{"formula": "interstitial O near the interface of SiO2 on Si(001) (model 3)", "case": "2.4 Å into the amorphous SiO2 from interface 1, bonded to 2 Si at charge 0, bonded to 2 Si at charge -2", "xc": "DFT-HSE06", "remark": "one site in one model; the defect moves or rebonds away from this site; its depth differs with its charge; this method missed its lab check", "trap energy ET − EV for the 0/-1 transition, referenced to the Si valence band [eV]": 0.47, "energy from the 0/-1 defect level up to the conduction band minimum of silicon [eV]": 0.65, "0/-1 trap level above the valence band edge of amorphous SiO2 [eV]": 4.27, "E_CBM(a-SiO2) − ε(0/-1) [eV]": 3.20, "trap energy ET − EV for the -1/-2 transition, referenced to the Si valence band [eV]": 1.03, "energy from the -1/-2 defect level up to the conduction band minimum of silicon [eV]": 0.10}
{"formula": "an O vacancy near the interface of HfO2/SiO2 on Si(110)", "case": "0.2 Å into the amorphous SiO2 from interface 1, the upper (110) face of Si against SiO2, at a site bonded to 2 Si", "xc": "DFT-HSE06", "remark": "one site in one model; one charge is only metastable; not converged with the cell's size; this method missed its lab check", "trap energy ET − EV for the -1/-2 transition, referenced to the Si valence band [eV]": 1.33, "energy from the -1/-2 defect level up to the conduction band minimum of silicon [eV]": -0.20, "-1/-2 trap level above the valence band edge of amorphous SiO2 [eV]": 4.87, "E_CBM(a-SiO2) − ε(-1/-2) [eV]": 2.60, "-1/-2 trap level above the valence band edge of amorphous HfO2 [eV]": 4.18, "E_CBM(a-HfO2) − ε(-1/-2) [eV]": 1.37}
{"formula": "interstitial H near the interface of Al2O3 on Si(001)", "case": "0.0 Å into the amorphous Al2O3 from interface 2, the lower (001) face of Si against Al2O3, bonded to 1 Si at charge +1, bonded to 1 Si at charge -1", "xc": "DFT-HSE06", "remark": "one site in one model; this method missed its lab check", "trap energy ET − EV for the +1/-1 transition, referenced to the Si valence band [eV]": 0.22, "energy from the +1/-1 defect level up to the conduction band minimum of silicon [eV]": 0.90, "+1/-1 trap level above the valence band edge of amorphous Al2O3 [eV]": 3.65, "E_CBM(a-Al2O3) − ε(+1/-1) [eV]": 1.79}
{"formula": "single Si vacancy in the near-interface region of Si4O5N2 on (001)-oriented Si", "case": "7.7 Å from interface 1 into the Si, bonded to 4 Si atoms", "xc": "TASK", "remark": "one site in one model; a broken-symmetry spin state; the same calculation in HSE06 missed its lab check", "trap energy ET − EV for the 0/-1 transition, referenced to the Si valence band [eV]": 0.53}
{"formula": "O interstitial near the Si2N2O–Si(001) interface", "case": "depth of 2.6 Å in amorphous Si2N2O from interface 2, 3 Si neighbor(s) in charge state 0, 3 Si neighbor(s) in charge state -2", "xc": "HISS", "remark": "one site in one model; one charge is only metastable; the same calculation in HSE06 missed its lab check", "trap energy ET − EV for the 0/-2 transition, referenced to the Si valence band [eV]": 2.13}